First-principles data

Co2Ni7, thin (11-20)-oriented layer, roughly 8 Å in thickness, a {211} face of the cubic parent, outermost nickel substituted with copper | PBEsol | mean distance to the nearest neighbour: 2.404 Å | height between the outermost atoms: 7.703 Å | distance from a replaced site to the nearest atom of the rest of the film: 2.428 Å
C2TaZr (No. 59), (010) slab, slab thickness = 6.8 Å | r2SCAN | mean distance to the nearest neighbour: 2.209 Å | distance between the film's outermost nuclei: 4.681 Å | shortest distance between two atoms: 2.090 Å
B2 ScZn (Pm-3m), (110) surface, 11.7 Å film | r2SCAN | mean distance to the nearest neighbour: 2.859 Å | distance between the film's outermost nuclei: 9.436 Å | shortest distance between two atoms: 2.842 Å
LuRhSn (No. 189), (10-10) slab, slab thickness = 6.5 Å | r2SCAN | mean distance to the nearest neighbour: 2.738 Å | distance between the film's outermost nuclei: 4.949 Å | shortest distance between two atoms: 2.663 Å
LuS3Y (No. 63), (110) slab, slab thickness = 3.6 Å | HSE06 | mean distance to the nearest neighbour: 2.560 Å | distance between the film's outermost nuclei: 2.487 Å | shortest distance between two atoms: 2.545 Å
PdAu2In6 (Immm), (001) surface, 20.6 Å film | r2SCAN | mean distance to the nearest neighbour: 2.791 Å | distance between the film's outermost nuclei: 18.55 Å | shortest distance between two atoms: 2.755 Å
AgAl (No. 123), (100) slab, slab thickness = 10.0 Å | r2SCAN | mean distance to the nearest neighbour: 2.782 Å | distance between the film's outermost nuclei: 8.365 Å | shortest distance between two atoms: 2.751 Å
Ga3YZn, thin (100)-oriented layer, approximately 8 Å thick, with Al on the outermost Ga sites | PBEsol | mean distance to the nearest neighbour: 2.619 Å | height between the outermost atoms: 6.894 Å | distance from a replaced site to the nearest atom of the rest of the film: 2.484 Å
Fe3Mn (No. 123), (110) slab, slab thickness = 5.9 Å | PBEsol (remark: doubtful) | mean distance to the nearest neighbour: 2.380 Å | distance between the film's outermost nuclei: 3.946 Å | shortest distance between two atoms: 2.351 Å
AlPd6Sn2 (No. 189), (10-10) slab, slab thickness = 12.1 Å | r2SCAN | mean distance to the nearest neighbour: 2.565 Å | distance between the film's outermost nuclei: 10.33 Å | shortest distance between two atoms: 2.462 Å
Ca2Ga2Sr (No. 139), (100) slab, slab thickness = 9.7 Å | r2SCAN | mean distance to the nearest neighbour: 2.863 Å | distance between the film's outermost nuclei: 7.809 Å | shortest distance between two atoms: 2.331 Å
CoIr2 (No. 139), (001) slab, slab thickness = 10.9 Å | r2SCAN | mean distance to the nearest neighbour: 2.577 Å | distance between the film's outermost nuclei: 8.997 Å | shortest distance between two atoms: 2.533 Å
HfO4V (No. 47), (100) slab, slab thickness = 7.7 Å | r2SCAN | mean distance to the nearest neighbour: 1.914 Å | distance between the film's outermost nuclei: 6.502 Å | shortest distance between two atoms: 1.789 Å
HfNb6Mo2 (C2/m), (001) surface, 9.3 Å film | r2SCAN | mean distance to the nearest neighbour: 2.691 Å | distance between the film's outermost nuclei: 7.835 Å | shortest distance between two atoms: 2.554 Å
Ce2InPd2 (No. 127), (100) slab, slab thickness = 3.8 Å | PBEsol | mean distance to the nearest neighbour: 2.718 Å | distance between the film's outermost nuclei: 2.674 Å | shortest distance between two atoms: 2.694 Å
HfAuAg, (110) film, about 8 Å thick, with Cu for the outermost Ag | PBEsol | mean distance to the nearest neighbour: 2.788 Å | height between the outermost atoms: 4.894 Å | distance from a replaced site to the nearest atom of the rest of the film: 2.699 Å
Ir2Rh (No. 71), (001) slab, slab thickness = 8.1 Å | r2SCAN | mean distance to the nearest neighbour: 2.587 Å | distance between the film's outermost nuclei: 6.482 Å | shortest distance between two atoms: 2.564 Å
Ge2Pt2Zn, thin (11-20)-oriented layer, ≈9-Å-thick layer with the outermost Pt substituted by Pd, indices in the ordered crystal's lattice basis | PBEsol | mean distance to the nearest neighbour: 2.535 Å | height between the outermost atoms: 6.518 Å | distance from a replaced site to the nearest atom of the rest of the film: 2.511 Å
TiVGe (Pnma), (001) surface, 16.0 Å film | r2SCAN | mean distance to the nearest neighbour: 2.533 Å | distance between the film's outermost nuclei: 14.44 Å | shortest distance between two atoms: 2.486 Å
Co3Mn4Rh (No. 139), (100) slab, slab thickness = 10.1 Å | r2SCAN | mean distance to the nearest neighbour: 2.481 Å | distance between the film's outermost nuclei: 8.349 Å | shortest distance between two atoms: 2.443 Å
K2PbSSe (No. 11), (010) slab, slab thickness = 8.6 Å | HSE06 | mean distance to the nearest neighbour: 2.897 Å | distance between the film's outermost nuclei: 7.673 Å | shortest distance between two atoms: 2.598 Å
Cd2Cl7Rb3 (No. 139), (100) slab, slab thickness = 7.8 Å | HSE06 | mean distance to the nearest neighbour: 2.776 Å | distance between the film's outermost nuclei: 7.209 Å | shortest distance between two atoms: 2.538 Å
MoNb7 (No. 139), (100) slab, slab thickness = 9.2 Å | r2SCAN | mean distance to the nearest neighbour: 2.723 Å | distance between the film's outermost nuclei: 6.890 Å | shortest distance between two atoms: 2.668 Å
CsAuSe3 (C2/c), (110) surface, 11.0 Å film | HSE06 | mean distance to the nearest neighbour: 2.639 Å | distance between the film's outermost nuclei: 10.54 Å | shortest distance between two atoms: 2.350 Å
Nb5Ru (No. 123), (110) slab, slab thickness = 6.8 Å | r2SCAN | mean distance to the nearest neighbour: 2.733 Å | distance between the film's outermost nuclei: 4.611 Å | shortest distance between two atoms: 2.565 Å
C14 Nb2Ni3Si, (10-10) slab, slab thickness = 8.3 Å | r2SCAN | mean distance to the nearest neighbour: 2.414 Å | distance between the film's outermost nuclei: 6.834 Å | shortest distance between two atoms: 2.309 Å
HgSTe3Zn3 (No. 38), (010) slab, slab thickness = 17.0 Å | HSE06 | mean distance to the nearest neighbour: 2.522 Å | distance between the film's outermost nuclei: 17.51 Å | shortest distance between two atoms: 2.339 Å
α-IrLi2O3 (No. 12), (010) slab, slab thickness = 12.6 Å | r2SCAN | mean distance to the nearest neighbour: 1.951 Å | distance between the film's outermost nuclei: 12.83 Å | shortest distance between two atoms: 1.716 Å
Al3Co2Cu (No. 123), (101) slab, slab thickness = 8.1 Å | PBEsol | mean distance to the nearest neighbour: 2.423 Å | distance between the film's outermost nuclei: 7.016 Å | shortest distance between two atoms: 2.345 Å
Ag4Sn (I4/m), (110) surface, 13.8 Å film | r2SCAN | mean distance to the nearest neighbour: 2.843 Å | distance between the film's outermost nuclei: 12.56 Å | shortest distance between two atoms: 2.796 Å
Ag4AuZn4 (No. 139), (110) slab, slab thickness = 18.6 Å | PBEsol | mean distance to the nearest neighbour: 2.709 Å | distance between the film's outermost nuclei: 16.30 Å | shortest distance between two atoms: 2.688 Å
La2O (No. 123), (110) slab, slab thickness = 5.1 Å | r2SCAN | mean distance to the nearest neighbour: 2.529 Å | distance between the film's outermost nuclei: 2.841 Å | shortest distance between two atoms: 2.508 Å